Calculated properties

formula	symmetry	system	theory	result
Ni$_{2}$ReP$_{3}$	P$\bar{6}$m2	-	DFT (r2SCAN)	atomic volume 13.0 A^3/atom
Ti$_{10}$ScAs$_{12}$	P31m	(11$\bar{2}$2)-oriented surface	DFT (r2SCAN)	specific surface energy 1.12 J m⁻²